Calculated properties

* HfO2/SiO2 on a (110)-oriented silicon substrate, O atom (bonded to 1 Si at 1.60 Å and 1 Hf at 1.94 Å with an angle of 142°; 3.3 Å from the defect's centre; 1.3 Å into the amorphous SiO2 from the SiO2/HfO2 interface nearest the channel's lower face) at interstitial H (charge -1; 2.3 Å into the amorphous SiO2 from the SiO2/HfO2 interface nearest the channel's lower face) in a stack: r2SCAN ΔSCF on HSE06 geometries (remark: atoms' shifts narrowly missed their lab check; one small model of the interface; a bond of the stack has broken) O 1s binding energy shift with respect to the average peak position within the amorphous SiO2 on top of the channel without the defect -1.28 eV